At the r²SCAN, for the best-conducting or the mean polarisation level, MnRhAs in P-62m (remark: above a zero of ε1 at 0.32 eV that is too damped to count) shows a lowest plasmon resonance energy (max-conductivity or avg. polarization) of 20.70 eV. According to r²SCAN, for the best-conducting or the mean polarisation, La$_{2}$CuBi$_{4}$ in P-4m2 (remark: above a zero of ε1 at 1.99 eV that is too damped to count) has a lowest plasmon resonance energy (max-conductivity or avg. polarization) of 12.78 eV. At the r²SCAN, for the best-conducting or the mean polarisation level, CsNa6Hg4 in P4/mmm shows a lowest plasmon resonance energy (max-conductivity or avg. polarization) of 3.21 eV. At the r²SCAN, for the best-conducting or the mean polarisation level, IrTe2 in P-3m1 (remark: above a zero of ε1 at 1.90 eV that is too damped to count) shows a lowest plasmon resonance energy (max-conductivity or avg. polarization) of 8.61 eV. According to r²SCAN, for the best-conducting or the mean polarisation, Hf2AuAl3 in R-3m (remark: above a zero of ε1 at 0.96 eV that is too damped to count) has a lowest plasmon resonance energy (max-conductivity or avg. polarization) of 17.76 eV. According to r²SCAN, for the best-conducting or the mean polarisation, Zr$_{5}$Sn$_{3}$O in P6$_{3}$/mcm (remark: above a zero of ε1 at 1.12 eV that is too damped to count) has a lowest plasmon resonance energy (max-conductivity or avg. polarization) of 16.17 eV. At the r²SCAN, for the best-conducting or the mean polarisation level, Bi$_{2}$Ga$_{2}$Te$_{5}$ in P-3m1 (remark: above a zero of ε1 at 0.72 eV that is too damped to count) shows a lowest plasmon resonance energy (max-conductivity or avg. polarization) of 16.43 eV. According to PBEsol, for the best-conducting or the mean polarisation, CrB-type ScSi (wavelength: 250, thickness: 10) (remark: above a zero of ε1 at 1.42 eV that is too damped to count) has a lowest plasmon resonance energy (max-conductivity or avg. polarization) of 15.90 eV. According to r²SCAN, for the best-conducting or the mean polarisation, ErCu2Ga2 in I4/mmm (remark: above a zero of ε1 at 2.66 eV that is too damped to count) has a lowest plasmon resonance energy (max-conductivity or avg. polarization) of 14.50 eV. According to r²SCAN, for the best-conducting or the mean polarisation, PrPd3Sb2 in C2/m (remark: above a zero of ε1 at 1.74 eV that is too damped to count) has a lowest plasmon resonance energy (max-conductivity or avg. polarization) of 13.98 eV. At the r²SCAN, for the best-conducting or the mean polarisation level, TaNb2VTe8 in P-3m1 (remark: above a zero of ε1 at 0.93 eV that is too damped to count) shows a lowest plasmon resonance energy (max-conductivity or avg. polarization) of 17.91 eV. At the r²SCAN, for the best-conducting or the mean polarisation level, Sc$_{4}$Co$_{4}$Ge$_{7}$ in I4/mmm (remark: above a zero of ε1 at 1.60 eV that is too damped to count) shows a lowest plasmon resonance energy (max-conductivity or avg. polarization) of 18.04 eV. According to r²SCAN, for the best-conducting or the mean polarisation, Fe$_{2}$Zn$_{3}$ in I4/mmm has a lowest plasmon resonance energy (max-conductivity or avg. polarization) of 14.82 eV. At the r²SCAN+rVV10, for the best-conducting or the mean polarisation level, MgTiIn$_{2}$ in P4/mmm (remark: above a zero of ε1 at 0.82 eV that is too damped to count) shows a lowest plasmon resonance energy (max-conductivity or avg. polarization) of 12.94 eV. At the r²SCAN, for the best-conducting or the mean polarisation level, Ta$_{3}$Si$_{2}$ in P4/mbm (remark: above a zero of ε1 at 1.38 eV that is too damped to count) shows a lowest plasmon resonance energy (max-conductivity or avg. polarization) of 21.12 eV. According to r²SCAN, for the best-conducting or the mean polarisation, Ac$_{2}$Hg$_{5}$ in Cmcm (remark: above a zero of ε1 at 6.98 eV that is too damped to count) has a lowest plasmon resonance energy (max-conductivity or avg. polarization) of 9.07 eV. According to r²SCAN, for the best-conducting or the mean polarisation, Cs$_{2}$CuCrS$_{4}$ in Fddd has a lowest plasmon resonance energy (max-conductivity or avg. polarization) of 0.64 eV. At the r²SCAN, for the best-conducting or the mean polarisation level, PrThPd$_{6}$ in P4/mmm shows a lowest plasmon resonance energy (max-conductivity or avg. polarization) of 0.93 eV. According to r²SCAN, for the best-conducting or the mean polarisation, InNb$_{2}$O$_{6}$ in C2/m (remark: above a zero of ε1 at 0.40 eV that is too damped to count) has a lowest plasmon resonance energy (max-conductivity or avg. polarization) of 1.69 eV. At the r²SCAN, for the best-conducting or the mean polarisation level, BaIn$_{2}$Al$_{2}$ in I4/mmm (remark: above a zero of ε1 at 1.34 eV that is too damped to count) shows a lowest plasmon resonance energy (max-conductivity or avg. polarization) of 11.09 eV.